* gaseous WCl5(NHtBu), name: (tert-butylamido)pentachlorotungsten: ωB97M-V//ωB97X-D3(BJ) W 5d share of the extra electron's orbital in the relaxed anion 67 %, Cl 3p share of the extra electron's orbital in the relaxed anion 26 %, root-mean-square radius of the extra electron's orbital in the relaxed anion 1.7 Å
* gaseous WCl5(NMe3), name: pentachloro(trimethylamine)tungsten: ωB97M-V//ωB97X-D3(BJ) W 5d share of the extra electron's orbital in the relaxed anion 69 %, Cl 3p share of the extra electron's orbital in the relaxed anion 27 %, root-mean-square radius of the extra electron's orbital in the relaxed anion 1.7 Å